HSE06 gives the (0 1 0) surface plane of orthorhombic ordered Rb0.5K0.5C (Pnma) (film 5.7 angstroms in thickness) a surface energy of 0.24 J/m2.